* ZrSiO4 in I41/amd, Re on Zr's site: r2SCAN r_min(Re–O), charge state q = +3 1.95 Å, Re off-site displacement, q = +3 0.01 Å, r_min(Re–O), charge state q = +2 2.02 Å, Re off-site displacement, q = +2 0.01 Å, r_min(Re–O), charge state q = 0 2.04 Å, Re off-site displacement, q = 0 0.33 Å
* wurtzite BeO in P63mc, Re on Be's site: r2SCAN r_min(Re–O), charge state q = +4 1.74 Å, Re off-site displacement, q = +4 0.35 Å, r_min(Re–O), charge state q = +3 1.83 Å, Re off-site displacement, q = +3 0.27 Å, r_min(Re–O), charge state q = +2 1.84 Å, Re off-site displacement, q = +2 0.29 Å
* α-Ga2O3 in R-3c, Re on Ga's site: r2SCAN r_min(Re–O), charge state q = +1 2.00 Å, Re off-site displacement, q = +1 0.09 Å